Calculated properties

At the HSE06 level, a Mg-vacancy complex (Mg_C–V_C) in C (space group Fd-3m, #227) (charge +1, spin 3/2, about C2h symmetry, nucleus: C with 4 C at 1.53 to 1.56 Å, 4.46 Å from the atom with the most spin, mean of 4 alike) (remark: a state with opposed spins is lower; the ground state is unsure) shows an isotropic ¹³C hyperfine coupling constant of 5.06 MHz, a b(¹³C) (where A∥ = a + 2b) of 0.79 MHz, an atomic spin population (Voronoi partitioning) of 0.017 electrons, a s-projected spin magnetization within the atom's PAW sphere of 0.002 electrons and a p-projected spin magnetization within the atom's PAW sphere of 0.011 electrons.
At the PBEsol on HSE06 geometries level, C on Si's site next to interstitial C in 4H-SiC (space group P63mc) (4H polytype, charge -1, spin 1/2, on the quasi-cubic site of Si, about Cs symmetry, nucleus: C with 1 C at 1.58 Å and 3 Si at 1.84 to 1.94 Å, 2.4 Å from the atom with the most spin, mean of 2 alike) shows an isotropic ¹³C hyperfine coupling constant of 40.8 MHz, a b(¹³C) (where A∥ = a + 2b) of 3.73 MHz and an atomic spin population (Voronoi partitioning) of 0.040 electrons.